Crystal	Symmetry	experimental value	Method	Result
C12H18CdN2O6	C2/c	-	r2SCAN+rVV10 shifted to the HSE06 gap	refractive index at 589 nm (at 7° from a) 1.59; refractive index at 589 nm (along b) 1.72; refractive index at 589 nm (nearly perpendicular to the ab plane) 1.85
RbTa₃O₁₂Se₂	P3̄m1	-	r2SCAN shifted to the HSE06 gap	refractive index at 589 nm (across c) 2.06; refractive index at 589 nm (along c) 1.87
WCaN₃	C2/m	-	r2SCAN shifted to the HSE06 gap	refractive index at 589 nm (at 30° from c) 2.60; refractive index at 589 nm (along b) 2.65; refractive index at 589 nm (at 16° from a) 3.37
Ag6Se2ClF	R3	-	r2SCAN shifted to the HSE06 gap	refractive index at 589 nm (across c) 2.98; refractive index at 589 nm (along c) 3.47
CdTlLiTe₂	C2/m	-	r2SCAN+rVV10 shifted to the HSE06 gap	refractive index at 589 nm (at 8° from a) 3.13; refractive index at 589 nm (along b) 3.49; refractive index at 589 nm (nearly perpendicular to the ab plane) 3.65
C₁₀H₁₄Cl₄	P2₁	-	r2SCAN+rVV10 shifted to the HSE06 gap	refractive index at 589 nm (along b) 1.66; refractive index at 589 nm (nearly perpendicular to the bc plane) 1.67; refractive index at 589 nm (at 7° from c) 1.78
antiperovskite Sr₃GeO	Pnma	-	r2SCAN+rVV10 shifted to the HSE06 gap	refractive index at 589 nm (along a) 3.49; refractive index at 589 nm (along b) 3.52; refractive index at 589 nm (along c) 3.55
C₁₂H₁₁NO₃	Pc	-	r2SCAN+rVV10 shifted to the HSE06 gap	refractive index at 589 nm (at 32° from a) 1.70; refractive index at 589 nm (along b) 1.76; refractive index at 589 nm (at 41° from c) 1.97
CsTl(SO4)2	R-3	-	r2SCAN shifted to the HSE06 gap	refractive index at 589 nm (across c) 1.70; refractive index at 589 nm (along c) 1.73
AgNbWO6	P-31c	-	r2SCAN shifted to the HSE06 gap	refractive index at 589 nm (across c) 2.52; refractive index at 589 nm (along c) 2.42
vlasovite (ZrNa₂Si₄O₁₁)	C2/c	refractive index 1.623 (monoclinic, at 589 nm)	r2SCAN shifted to the HSE06 gap	refractive index at 589 nm (at 3° from a) 1.60; refractive index at 589 nm (nearly perpendicular to the ab plane) 1.62; refractive index at 589 nm (along b) 1.62
C₁₁H₁₂N₂O₃S	P1̄	-	r2SCAN+rVV10 shifted to the HSE06 gap	refractive index at 589 nm (at 22° from a) 1.57; refractive index at 589 nm (at 4° from b) 1.94; refractive index at 589 nm (nearly perpendicular to the ab plane) 1.98
Cr₁₀BaS₁₆	P1̄	-	r2SCAN shifted to the HSE06 gap	refractive index at 589 nm (at 11° from b) 3.34; refractive index at 589 nm (nearly perpendicular to the ab plane) 3.45; refractive index at 589 nm (along a) 3.63
URbSbO₆	Imma	-	r2SCAN shifted to the HSE06 gap	refractive index at 589 nm (along a) 1.95; refractive index at 589 nm (along b) 1.97; refractive index at 589 nm (along c) 1.94
K₃GeSe₃	C2/m	-	r2SCAN+rVV10 shifted to the HSE06 gap	refractive index at 589 nm (at 49° from a) 2.22; refractive index at 589 nm (along b) 2.24; refractive index at 589 nm (at 23° from c) 2.25
PaGaSrO₅	C2/c	-	r2SCAN shifted to the HSE06 gap	refractive index at 589 nm (at 27° from a) 1.85; refractive index at 589 nm (along b) 1.87; refractive index at 589 nm (at 50° from c) 1.87